monoclinic Lu$_{2}$HgO$_{4}$ (C2/m), temperature: 300, grain: 20 | Boltzmann equation in PET-MAD, on a structure that the potential relaxed and DFT didn't | directionally averaged lattice contribution to the thermal conductivity at room temperature (MLFF + BTE) 4.64 W/m-K | BTE-calculated κ$_{latt}$ in the direction of easiest heat flow at room temperature (ML interatomic potential) 5.55 W/m-K | Boltzmann-transport lattice thermal conductivity κ$_{l}$ along the poorest-conducting direction at room temperature from a machine-learned force field 3.84 W/m-K | κ$_{L}$,max/κ$_{L}$,min at room temperature (MLIP, BTE) 1.44 | κ$_{L}$,avg (300 K, isotopically pure, BTE, MLIP) 4.66 W/m-K | mode-averaged relative phonon linewidth ⟨Γ/ω⟩ (MLFF + BTE, 300 K) 2.37 %
Li2ZnSnSe4 (I-4), temperature: 300 | Boltzmann equation in PET-MAD, on a structure that the potential relaxed and DFT didn't | directionally averaged lattice contribution to the thermal conductivity at room temperature (MLFF + BTE) 6.56 W/m-K | BTE-calculated κ$_{latt}$ in the direction of easiest heat flow at room temperature (ML interatomic potential) 7.90 W/m-K | Boltzmann-transport lattice thermal conductivity κ$_{l}$ along the poorest-conducting direction at room temperature from a machine-learned force field 5.89 W/m-K | κ$_{L}$,max/κ$_{L}$,min at room temperature (MLIP, BTE) 1.34 | κ$_{L}$,avg (300 K, isotopically pure, BTE, MLIP) 6.79 W/m-K | mode-averaged relative phonon linewidth ⟨Γ/ω⟩ (MLFF + BTE, 300 K) 1.35 %
hexagonal BaSi$_{4}$O$_{9}$ (P-6c2), temperature: 300 | Boltzmann equation in PET-MAD, on a structure that the potential relaxed and DFT didn't | directionally averaged lattice contribution to the thermal conductivity at room temperature (MLFF + BTE) 5.25 W/m-K | BTE-calculated κ$_{latt}$ in the direction of easiest heat flow at room temperature (ML interatomic potential) 8.59 W/m-K | Boltzmann-transport lattice thermal conductivity κ$_{l}$ along the poorest-conducting direction at room temperature from a machine-learned force field 3.57 W/m-K | κ$_{L}$,max/κ$_{L}$,min at room temperature (MLIP, BTE) 2.40 | κ$_{L}$,avg (300 K, isotopically pure, BTE, MLIP) 5.34 W/m-K | mode-averaged relative phonon linewidth ⟨Γ/ω⟩ (MLFF + BTE, 300 K) 1.30 %
tetragonal NbO(AsO$_{4}$) (P4/n), temperature: 300 | Boltzmann equation in PET-MAD, on a structure that the potential relaxed and DFT didn't | directionally averaged lattice contribution to the thermal conductivity at room temperature (MLFF + BTE) 9.52 W/m-K | BTE-calculated κ$_{latt}$ in the direction of easiest heat flow at room temperature (ML interatomic potential) 10.97 W/m-K | Boltzmann-transport lattice thermal conductivity κ$_{l}$ along the poorest-conducting direction at room temperature from a machine-learned force field 6.61 W/m-K | κ$_{L}$,max/κ$_{L}$,min at room temperature (MLIP, BTE) 1.66 | κ$_{L}$,avg (300 K, isotopically pure, BTE, MLIP) 9.53 W/m-K | mode-averaged relative phonon linewidth ⟨Γ/ω⟩ (MLFF + BTE, 300 K) 1.31 %